Calculated properties

Within N12, the (001) surface of Li2GeF6 (space group P42/mnm) (8.8 Å film) (remark: doubtful: it includes the strain energy of another functional's geometry) is found to have a specific surface energy of 0.24 J/m².